Computed values

| crystal | space group | case | method | remark | result | measured |
|---|---|---|---|---|---|---|
| InGa2Se2S | Cm | - | PBE+D3(BJ) | - | avg. interlayer spacing 8.016 angstrom | - |
| ordered Ge0.375Si0.625 | Cm, #8 | - | HSE06 | - | calculated widest band gap in the vicinity of the Fermi level 1.131 eV; calculated energy separation between the highest filled and lowest empty states 1.131 eV | - |
| NiCoSi4 | P4/mmm, #123 | - | PBEsol | - | cell volume per atom 12.6 Å³ per atom | - |
| ordered PbS0.8Te0.2 | C2/m, #12 | neutral vacant Pb site (site 2 of 3), 30-atom cell | PBE | - | net spin magnetization integrated over the cell 0.001 μ_B; highest spin moment of any atom 0.000 μ_B | - |
| ordered ZnS0.75Se0.25 (11-20) surface | P3m1, #156 | 9.6 Å film | revPBE | - | valence band maximum below the vacuum level 5.90 eV | - |
| SnMgS2 (110) surface | P4/mmm, #123 | 11.2 Å film | PBE | doubtful: the gap is so narrow that the bands may be crossed or inverted | calculated E_gap 0.09 eV | - |
| alpha-cristobalite GaPO4 (110) surface | - | 9.9 Å film | PET-MAD-S 1.6 (machine-learned potential) | - | γ_surf 0.96 J/m² | - |
| Cr3Si | Fm-3m, #225 | substitutional Mo impurity at the Cr site (next to 4 Cr and 4 Si), 1 in 24 | PBEsol | - | DOS within ~0.4 eV of E_F 0.957 states/eV per atom; spin polarisation near the Fermi level -8.38 %; highest spin moment of any atom 0.765 μ_B | - |
| Al2Ga3NP4 (11-20) surface | R3m, #160 | 3.7 Å film | PBEsol | - | electron affinity 3.65 eV | - |
| NbHf3N4 | Pm-3m, #221 | substitutional S impurity at the N site (next to 6 Hf), 1 in 16 | SCAN | - | DOS within ~0.4 eV of E_F 0.374 states/eV per atom | - |
| ε-FeSi | P2_13, #198 | - | PBEsol | - | cell volume per atom 10.8 Å³ per atom | - |
| zinc-blende HgSe (110) surface | F-43m, #216 | 15.5 Å film | PBE+D3(BJ) | doubtful: it includes the strain energy of another functional's geometry | γ_surf 0.35 J/m² | - |
| BaSr3Mn4O12 | P-6m2 | - | PBE | not the ground state | formation energy from the elements -2.28 eV per atom | - |
| Zr2TiSiO8 | C2/m, #12 | - | revPBE | - | calculated E_gap 1.53 eV | - |
| Nb2ZrHfO8 | Pm, #6 | - | MACE-MPA-0 (machine-learned potential) | - | formation energy from the elements -3.03 eV per atom | - |
| TaSiC2 | P3m1, #156 | neutral Si antisite on the Ta site (site 3 of 3), 36-atom cell, from the pure elements | PBE | - | defect formation energy 0.42 eV | - |
| Pd2LiSb | Fm-3m, #225 | neutral Li antisite on the Pd site, 32-atom cell | PBE | - | DOS within ~0.4 eV of E_F 0.426 states/eV per atom | - |
| delafossite CuLaO2 (11-20) surface | R-3m, #166 | 7.7 Å film | HSE06 | - | calculated direct band gap 3.494 eV | - |
| ordered GeSe0.5Te0.5 | P2_1/m, #11 | - | rev-vdW-DF2 | - | avg. interlayer spacing 11.71 angstrom | - |
| ZnNi3Fe2 | P4/mmm, #123 | substitutional Pt impurity at the Ni site (site 2 of 4), 16.7% Pt | PBEsol | - | a-axis length 2.583 angstrom; c-axis lattice parameter 20.73 angstrom; avg. dopant–NN distance (12 neighbors) 2.638 angstrom; atomic volume change ΔΩ/Ω_0 4.744 % | - |
| Ga2Te3 | Cc, #9 | - | PBE | - | formation energy from the elements -0.32 eV per atom | Ga2Te3 (α, F-43m): formation enthalpy -239 kJ/mol |
| Cu3Pt2Co3 | P-4m2, #115 | substitutional Ag impurity at the Pt site (next to 8 Co and 4 Cu), 12.5% Ag | PBEsol | - | a-axis length 3.647 angstrom; c-axis lattice parameter 7.271 angstrom; avg. dopant–NN distance (12 neighbors) 2.582 angstrom; atomic volume change ΔΩ/Ω_0 0.230 % | - |
| hcp Ti (0001) surface | - | 4.6 Å film | WC | - | DOS within ~0.2 eV of E_F 1.974 states/eV per atom | - |
| BiSbSe2Te | R3m, #160 | - | PBE+D3(BJ) | - | electron effective mass m* 0.12 m0 | - |
| HgSiCSe | R3m, #160 | nanosheet, 3 layers | PBE+D3(BJ) | - | DOS within ~0.2 eV of E_F 0.349 states/eV per atom | - |
| RhRu3 (001) surface | Cmcm, #63 | 8.6 Å film | PBEsol | - | DOS within ~0.2 eV of E_F 1.209 states/eV per atom | - |
| NiMo2B2 (010) surface | Immm, #71 | 6.7 Å film | PBEsol | - | DOS within ~0.2 eV of E_F 0.461 states/eV per atom | - |
| Cu3Au-type LiAu3 (111) surface | - | 6.9 Å film | PBE | - | E_vac − E_F 4.31 eV | - |
| Nb2LiNaO6 | C2/c, #15 | - | r2SCAN | doubtful: the cell and its end members may not have kept one structure | enthalpy of mixing ΔH_mix from the C2/c end members LiNbO3 and NaNbO3 -10.70 meV/atom | - |
| ordered Si0.5Sn0.5 (001) surface | Pmma, #51 | 18.1 Å film, hydrogen-capped | HSE06 | - | valence band maximum below the vacuum level 4.46 eV | - |
| TaAsP | C2/m | (010) surface, 10.0 Å film | r2SCAN | - | average nearest-neighbour interatomic distance 2.445 angstrom; height difference between the highest and lowest nuclei in the film 8.520 angstrom; minimum nearest-neighbour distance 2.194 angstrom | - |
| HfZr2TiSi4 | Pm | neutral Hf vacancy, 32-atom cell, from the pure elements | r2SCAN | - | defect formation energy 3.71 eV | - |